the reaction CH3C(O)2CHC(CH3)O* + O* → CH3C(O)2CHC(CH2)O* + OH* on Ru(10-11) by harmonic transition-state theory on RPBE//rev-vdW-DF2 (remark: the barrier may be too low, as DFT didn't follow the whole path) → log10 k_fwd (s⁻¹ per site, unit coverages) at 200 °C -0.4, log10 k_fwd (s⁻¹ per site, unit coverages) at 300 °C 1.9, log10 k_fwd (s⁻¹ per site, unit coverages) at 400 °C 3.5, log10 of the reverse rate constant in s⁻¹ at 300 °C, per site at unit coverages 3.0
amorphous In-Ga-Zn-O (In:Ga:Zn = 3:2:1), Ga atom (bonded to 4 O; 3.25 Å from the defect) at interstitial H (charge -1; as H on metal; nearest metals In at 1.7 Å, Zn at 2.8 Å, In at 3.1 Å, Ga at 3.2 Å and Ga at 3.2 Å) by r2SCAN meta-GGA (remark: not checked against measurements; a learned potential made the glass; usually not the lowest form at this charge; without the cell's charged background, about 0.2 eV higher per unit of positive charge; with the core hole its sign may differ) → initial-state Ga 1s core-level binding energy shift relative to the Ga average in the defect-free film -0.36 eV, Ga 1s binding energy shift in the initial-state approximation, relative to the same atom without the defect -0.20 eV
2,2,6,6-tetramethyl-3,5-heptanedione (enol) adsorbed on amorphous SiO2 with 4.1 OH per nm², coverage 0.34 per nm², intact by r2SCAN+rVV10 (remark: one small patch, and a learned potential made the glass; the surface is metastable, as it has a lower form) → shortest O-H···O hydrogen bond length, from surface H to acceptor O 1.72 Å, largest change in d(O–H) from the free to the adsorbed molecule -0.019 Å, largest change in d(C–O) from the free to the adsorbed molecule 0.015 Å, largest C-C bond length change upon adsorption -0.011 Å
Mo(110) with subsurface interstitial B, 1.8 B atoms/nm², most stable site 2.15 to 4.3 Å deep by rev-vdW-DF2 → lowest of the three vibrational frequencies of B (host atoms fixed) 566 cm⁻¹, frequency ν of the second stiffest of the three localized B modes with the host held fixed 588 cm⁻¹, largest of the three boron vibration frequencies in the rigid-lattice approximation 890 cm⁻¹